compound  symmetry  case  measured  functional  remark  surface energy γ [J m⁻²]
(113)-oriented CuSn$_{2}$Zr surface  P4/nmm, #129  -  -  r2SCAN meta-GGA  -  1.12
(110)-oriented CTa$_{2}$Zr surface  Cmmm, #65  -  -  r2SCAN+rVV10  -  2.99
(01$\bar{1}$2)-oriented Ca$_{2}$Ga$_{15}$Mg$_{2}$ surface  R$\bar{3}$m, #166  -  -  r2SCAN meta-GGA  perhaps lowered by a distortion  0.49
(102)-oriented As$_{3}$RbZn$_{4}$ surface  P4/mmm, #123  -  -  r2SCAN meta-GGA  -  0.34
(111)-oriented Al$_{2}$IrOs surface  Fm$\bar{3}$m, #225  -  -  r2SCAN meta-GGA  -  3.03
K3Tl(TeO3)2  P-3  (0001) surface  -  r2SCAN meta-GGA  -  0.22
Hf3Co2Zn3  P-62m  (20-21) surface  -  r2SCAN meta-GGA  -  1.86
(11$\bar{2}$0)-oriented Ti$_{2}$W surface  P$\bar{3}$m1, #164  -  -  r2SCAN meta-GGA  -  2.33
(101)-oriented BiCeIn$_{2}$ surface  P4/mmm, #123  -  -  r2SCAN meta-GGA  -  0.68
Pd4Cu  I4/mmm  (001) surface  -  r2SCAN meta-GGA  -  1.74
La3Ni3Si7  Amm2  (115) surface, no spin  -  r2SCAN meta-GGA  -  1.23
(010)-oriented GaTe$_{3}$Y$_{4}$ surface  Cmmm, #65  -  -  r2SCAN meta-GGA  -  0.60
(100)-oriented C$_{27}$RuSi$_{26}$ surface  F$\bar{4}$3m, #216  -  -  r2SCAN meta-GGA  may be polar  3.67
Al2CTe  I-42d  (103) surface  -  r2SCAN meta-GGA  -  1.12
(103)-oriented AlBCu$_{2}$Se$_{4}$ surface  I$\bar{4}$, #82  -  -  r2SCAN+rVV10  -  0.69
(103)-oriented ordered AgCd$_{0.5}$Zn$_{0.5}$ surface  P4/mmm, #123  -  -  r2SCAN+rVV10  -  1.21
TaW8  I4/mmm  (211) surface  -  r2SCAN+rVV10  -  4.18
Sc3Co  Cmcm  (001) surface, no spin  -  r2SCAN meta-GGA  -  1.13
(10$\bar{1}$0)-oriented AlTe$_{2}$Zr$_{6}$ surface  P$\bar{6}$2m, #189  -  -  GGA-PBEsol  -  1.31
(331)-oriented CaIr$_{4}$Y surface  F$\bar{4}$3m, #216  -  -  r2SCAN meta-GGA  -  2.03
(010)-oriented B$_{8}$F$_{32}$Ga$_{7}$Ru surface  P1, #1  -  -  r2SCAN meta-GGA  may be polar  0.14
(010)-oriented ordered HfGa$_{1.5}$Al$_{0.5}$ surface  Cmmm, #65  -  -  r2SCAN meta-GGA  -  1.35
(001)-oriented As$_{23}$Ir$_{8}$Ta surface  Pm, #6  -  -  r2SCAN meta-GGA  may be polar  1.24
Ag2HgSiSe3S  P1  (011) surface  -  r2SCAN meta-GGA  -  0.26
(100)-oriented titanium surface  P4$_{1}$32, #213  -  Ti (phase not stated): mean surface energy = 1.7 J/m² (high temperature, printed temperature unit doubtful)  r2SCAN meta-GGA  -  1.85
(010)-oriented β-lithium beryllium silicate surface  -  -  -  r2SCAN meta-GGA  -  0.85
(10$\bar{1}$1)-oriented GeTeZr$_{2}$ surface  P6$_{3}$/mmc, #194  -  -  r2SCAN meta-GGA  -  1.23
(041)-oriented CuHfSi$_{4}$Zr surface  Cmcm, #63  -  -  r2SCAN meta-GGA  -  1.75
(310)-oriented CuMn$_{2}$O$_{5}$ surface  C2/c, #15  -  -  r2SCAN+U  -  1.22
(11$\bar{2}$3)-oriented N$_{2}$Zr$_{3}$ surface  R$\bar{3}$c, #167  -  -  GGA-PBEsol  -  2.12
(11$\bar{1}$)-oriented tetraphosphorus heptaoxide surface  P2$_{1}$/c, #14  -  -  r2SCAN+rVV10  -  0.21
(021)-oriented AlI$_{6}$Sb surface  C2/m, #12  -  -  r2SCAN+rVV10  -  0.13